{"compound": "cubic Si", "space_group": "Fd-3m, no. 227", "system": "primary knock-on silicon atom, PKA bonded to 4 Si, 144-atom supercell, T = 0 K, recoil about 3° off [-1-1-1] and 69° from the direction to a bonded neighbor, impact parameter 2.0 Å with the Si atom 4.0 Å ahead", "method": "r2SCAN molecular dynamics", "remark": "not checked against measurements; may be too low, as the damage wasn't relaxed; from the kinematics of one head-on collision with a free atom", "lowest H ion impact energy that can deliver the threshold recoil for any residual damage [eV]": 77.7, "lowest He ion impact energy that can deliver the threshold recoil for any residual damage [eV]": 23.8, "lowest B ion impact energy that can deliver the threshold recoil for any residual damage [eV]": 13.0, "lowest F ion impact energy that can deliver the threshold recoil for any residual damage [eV]": 10.8, "lowest Ar ion impact energy that can deliver the threshold recoil for any residual damage [eV]": 10.7, "lowest As ion impact energy that can deliver the threshold recoil for any residual damage [eV]": 13.1}
{"compound": "cubic MgO", "space_group": "Fm-3m, no. 225", "system": "primary knock-on magnesium atom, PKA bonded to 6 O, 184-atom supercell, T = 0 K, recoil about 3° off [111] and 52° from the direction to a bonded neighbor, impact parameter 0.2 Å with the O atom 3.6 Å ahead", "method": "r2SCAN molecular dynamics", "remark": "this method missed its lab check in oxides; from the kinematics of one head-on collision with a free atom", "lowest H ion impact energy that can deliver the threshold recoil for any residual damage [eV]": 422, "lowest He ion impact energy that can deliver the threshold recoil for any residual damage [eV]": 133, "lowest B ion impact energy that can deliver the threshold recoil for any residual damage [eV]": 75.7, "lowest F ion impact energy that can deliver the threshold recoil for any residual damage [eV]": 65.5, "lowest Ar ion impact energy that can deliver the threshold recoil for any residual damage [eV]": 68.6, "lowest As ion impact energy that can deliver the threshold recoil for any residual damage [eV]": 87.2}
{"compound": "SiO2", "system": "primary knock-on oxygen atom, α-quartz type, PKA coordinated by 2 Si, 180-atom supercell, 0 K, recoil direction [-0.02 0.02 0.01 -1], 43° from the direction to a bonded neighbor, impact parameter 1.1 Å with the Si atom 1.2 Å ahead", "method": "r2SCAN molecular dynamics", "remark": "this method missed its lab check in oxides; from the kinematics of one head-on collision with a free atom", "lowest H ion impact energy that can deliver the threshold recoil for any residual damage [eV]": 96.8, "lowest He ion impact energy that can deliver the threshold recoil for any residual damage [eV]": 33.7, "lowest B ion impact energy that can deliver the threshold recoil for any residual damage [eV]": 22.4, "lowest F ion impact energy that can deliver the threshold recoil for any residual damage [eV]": 21.8, "lowest Ar ion impact energy that can deliver the threshold recoil for any residual damage [eV]": 26.4, "lowest As ion impact energy that can deliver the threshold recoil for any residual damage [eV]": 37.2}
{"compound": "cubic C", "space_group": "Fd-3m, no. 227", "system": "primary knock-on carbon atom, 184-atom simulation box at 0 K, 4 bonded C neighbours, knock-on along [-1 -0.32 -0.49] at 54° to the direction towards one of them, C atom 2.9 Å forward along the recoil axis and 0.4 Å off it", "method": "r2SCAN molecular dynamics", "remark": "not checked against measurements; from the kinematics of one head-on collision with a free atom", "lowest H ion impact energy that can deliver the threshold recoil for any residual damage [eV]": 143, "lowest He ion impact energy that can deliver the threshold recoil for any residual damage [eV]": 54.7, "lowest B ion impact energy that can deliver the threshold recoil for any residual damage [eV]": 41.1, "lowest F ion impact energy that can deliver the threshold recoil for any residual damage [eV]": 43.2, "lowest Ar ion impact energy that can deliver the threshold recoil for any residual damage [eV]": 57.7, "lowest As ion impact energy that can deliver the threshold recoil for any residual damage [eV]": 86.1}
{"compound": "hexagonal AlN", "space_group": "P63mc, no. 186", "system": "primary knock-on aluminum atom, WZ, PKA coordinated by 4 N, 192 atoms, 0 K, [-0.51 0.89 -0.38 -1] recoil, 42° to a PKA→bonded neighbor vector, impact parameter b = 0.5 Å for N 4.3 Å downrange", "method": "r2SCAN molecular dynamics", "remark": "not checked against measurements; from the kinematics of one head-on collision with a free atom", "lowest H ion impact energy that can deliver the threshold recoil for any residual damage [eV]": 354, "lowest He ion impact energy that can deliver the threshold recoil for any residual damage [eV]": 109, "lowest B ion impact energy that can deliver the threshold recoil for any residual damage [eV]": 60.1, "lowest F ion impact energy that can deliver the threshold recoil for any residual damage [eV]": 50.6, "lowest Ar ion impact energy that can deliver the threshold recoil for any residual damage [eV]": 51.0, "lowest As ion impact energy that can deliver the threshold recoil for any residual damage [eV]": 63.1}
{"compound": "WS2", "system": "primary knock-on sulfur atom, 2H polytype, bonded to 3 W, 150-atom cell at 0 K, at r2SCAN+rVV10's lattice, kicked about 3° off the line of one of its bonds, towards that neighbour, 3° from pointing at a bonded neighbour, 47° from the c axis, on a line that passes 0.1 Å from the W atom 2.4 Å ahead", "method": "r2SCAN molecular dynamics", "remark": "not checked against measurements; from the kinematics of one head-on collision with a free atom", "lowest H ion impact energy that can deliver the threshold recoil for any residual damage [eV]": 139, "lowest He ion impact energy that can deliver the threshold recoil for any residual damage [eV]": 41.6, "lowest B ion impact energy that can deliver the threshold recoil for any residual damage [eV]": 21.7, "lowest F ion impact energy that can deliver the threshold recoil for any residual damage [eV]": 17.5, "lowest Ar ion impact energy that can deliver the threshold recoil for any residual damage [eV]": 16.6, "lowest As ion impact energy that can deliver the threshold recoil for any residual damage [eV]": 19.5}
{"compound": "SiGe", "space_group": "F-43m", "system": "recoiling Si atom, bonded to 4 Ge, 144-atom cell at 0 K, kicked along [0.27 -0.77 1], 48° from pointing at a bonded neighbour, on a line that passes 1.0 Å from the Si atom 3.8 Å ahead", "method": "r2SCAN molecular dynamics", "remark": "not checked against measurements; from the kinematics of one head-on collision with a free atom", "lowest H ion impact energy that can deliver the threshold recoil for any residual damage [eV]": 85.2, "lowest He ion impact energy that can deliver the threshold recoil for any residual damage [eV]": 26.1, "lowest B ion impact energy that can deliver the threshold recoil for any residual damage [eV]": 14.2, "lowest F ion impact energy that can deliver the threshold recoil for any residual damage [eV]": 11.8, "lowest Ar ion impact energy that can deliver the threshold recoil for any residual damage [eV]": 11.8, "lowest As ion impact energy that can deliver the threshold recoil for any residual damage [eV]": 14.4}
{"compound": "Si3N4", "system": "primary knock-on silicon atom, β-Si3N4 structure, PKA coordinated by 4 N, 182-atom supercell, 0 K, recoil direction [0.23 0.03 -0.26 1], 60° from the direction to a bonded neighbor, impact parameter 1.2 Å with the N atom 3.4 Å ahead", "method": "r2SCAN molecular dynamics", "remark": "not checked against measurements; from the kinematics of one head-on collision with a free atom", "lowest H ion impact energy that can deliver the threshold recoil for any residual damage [eV]": 256, "lowest He ion impact energy that can deliver the threshold recoil for any residual damage [eV]": 78.3, "lowest B ion impact energy that can deliver the threshold recoil for any residual damage [eV]": 42.6, "lowest F ion impact energy that can deliver the threshold recoil for any residual damage [eV]": 35.5, "lowest Ar ion impact energy that can deliver the threshold recoil for any residual damage [eV]": 35.3, "lowest As ion impact energy that can deliver the threshold recoil for any residual damage [eV]": 43.1}
{"compound": "Si2N2O", "system": "primary knock-on oxygen atom, sinoite-type, a > b > c, coordinated by 2 Si, 200-atom cell, T = 0 K, initial velocity along [0.34 -0.12 -1], 70° from a bond vector toward a neighbor, aimed to miss the N atom 3.4 Å ahead by 0.9 Å", "method": "r2SCAN molecular dynamics", "remark": "this method missed its lab check in oxides; from the kinematics of one head-on collision with a free atom", "lowest H ion impact energy that can deliver the threshold recoil for any residual damage [eV]": 46.6, "lowest He ion impact energy that can deliver the threshold recoil for any residual damage [eV]": 16.2, "lowest B ion impact energy that can deliver the threshold recoil for any residual damage [eV]": 10.8, "lowest F ion impact energy that can deliver the threshold recoil for any residual damage [eV]": 10.5, "lowest Ar ion impact energy that can deliver the threshold recoil for any residual damage [eV]": 12.7, "lowest As ion impact energy that can deliver the threshold recoil for any residual damage [eV]": 17.9}
{"compound": "Al2O3", "system": "recoiling Al atom, corundum structure, bonded to 6 O, 190-atom cell at 0 K, kicked along [0.05 0.95 -1 -0.04], 38° from pointing at a bonded neighbour, on a line that passes 0.8 Å from the O atom 4.3 Å ahead", "method": "r2SCAN molecular dynamics", "remark": "this method missed its lab check in oxides; from the kinematics of one head-on collision with a free atom", "lowest H ion impact energy that can deliver the threshold recoil for any residual damage [eV]": 118, "lowest He ion impact energy that can deliver the threshold recoil for any residual damage [eV]": 36.4, "lowest B ion impact energy that can deliver the threshold recoil for any residual damage [eV]": 20.1, "lowest F ion impact energy that can deliver the threshold recoil for any residual damage [eV]": 16.9, "lowest Ar ion impact energy that can deliver the threshold recoil for any residual damage [eV]": 17.0, "lowest As ion impact energy that can deliver the threshold recoil for any residual damage [eV]": 21.1}
{"compound": "Ge", "space_group": "Fd-3m", "system": "recoiling Ge atom, bonded to 4 Ge, 144-atom cell at 0 K, kicked along [-1 -0.48 0.9], 16° from pointing at a bonded neighbour, on a line that passes 0.7 Å from the Ge atom 2.4 Å ahead", "method": "r2SCAN molecular dynamics", "remark": "not checked against measurements; from the kinematics of one head-on collision with a free atom", "lowest H ion impact energy that can deliver the threshold recoil for any residual damage [eV]": 231, "lowest He ion impact energy that can deliver the threshold recoil for any residual damage [eV]": 63.1, "lowest B ion impact energy that can deliver the threshold recoil for any residual damage [eV]": 27.7, "lowest F ion impact energy that can deliver the threshold recoil for any residual damage [eV]": 19.0, "lowest Ar ion impact energy that can deliver the threshold recoil for any residual damage [eV]": 13.7, "lowest As ion impact energy that can deliver the threshold recoil for any residual damage [eV]": 12.5}